Computed values

compound  case  method  remark  result
P on Si's site with added H near the interface of HfO2/SiO2 on Si(001)  2.1 Å into the Si from interface 1, the upper (001) face of Si against SiO2  r2SCAN meta-GGA  one site in one model; one charge is only metastable; includes a wider rearrangement of the stack; the same calculation in HSE06 missed its lab check  thermodynamic transition level ε(+2/+1) relative to the Si valence band maximum 1.03 eV; thermodynamic transition level ε(+2/0) relative to the Si valence band maximum -0.36 eV; thermodynamic transition level ε(+1/0) relative to the Si valence band maximum -1.76 eV
interstitial O near the interfaces of the Hf0.5Zr0.5O2/SiO2/Si(001) structure  1.5 Å into the amorphous SiO2 from interface 2, the first interface of SiO2 with Hf0.5Zr0.5O2, bonded to 1 O + 1 Si at charge 0, bonded to 2 Si at charge -2  HSE06 hybrid DFT  one site in one model; one charge is only metastable; not converged with the cell's size; this method missed its lab check  thermodynamic transition level ε(0/-2) relative to the Si valence band maximum -0.65 eV; EC − Et (0/-2, Si) 1.77 eV; 0/-2 trap level above the valence band edge of amorphous SiO2 2.95 eV; trap depth below the conduction band of amorphous SiO2, 0/-2 transition 4.53 eV; 0/-2 trap level above the valence band edge of amorphous Hf0.5Zr0.5O2 2.46 eV; trap depth below the conduction band of amorphous Hf0.5Zr0.5O2, 0/-2 transition 2.85 eV
substitutional Sn_Si near the interface of Si4O5N2 with an Si(001) substrate  1.2 Å into the amorphous Si4O5N2 from interface 2, at a site bonded to 1 N + 3 O  HISS  one site in one model; a metastable level in HSE06; includes a wider rearrangement of the stack; the same calculation in HSE06 missed its lab check  thermodynamic transition level ε(-1/-2) relative to the Si valence band maximum 1.10 eV
N on Si's site near the interface of nitrided SiO2 on Si(001)  4.2 Å into the Si from interface 1  r2SCAN meta-GGA  one site in one model; the same calculation in HSE06 missed its lab check  thermodynamic transition level ε(0/-1) relative to the Si valence band maximum 0.69 eV